Computed values

formula & case & theory & remark & activation energy for migration of the Mg–vacancy pair on Ir sites along [1̄01] [eV] & activation energy for migration of the Mg–vacancy pair on Ir sites along [12̄1] [eV] \\
\hline
Mg diffusing along the Ir(111)/TiN(111) CSL interface (Ti termination) & periodic interface cell with 16:13 surface cells, 13.9° between the lattices, TiN strain 0.8% × 0.8% & RPBE & the same calculation in r2SCAN missed its lab check; an idealized interface; metastable, as the host can rebuild around the defect & 2.34 & 2.34 \\